DFT results

Formula; Case; Theory; Remark; Reaction energy to the adsorbed products, relative to the separated reactants [eV]
amorphous HfO2 with 6.7×10¹⁴ OH/cm²; "reaction Hf(NEtMe)4 → HfC12H32N4(H)* (in which the surface's O-H bond parts, with what it took from the surface in brackets; Hf(NEtMe)4 = tetrakis(ethylmethylamido)hafnium), 1.19 nm² supercell"; optB88-vdW//r²SCAN+rVV10; "not checked against measurements; one patch of a glass that a learned potential made"; -2.92